rhombohedral Na5CaSnSb (R3m) by derived from G0W0 from r2SCAN (with r2SCAN's spin-orbit coupling added) -> calculated G0W0+SOC band-gap mismatch relative to a target of 0.8 eV 0.07 eV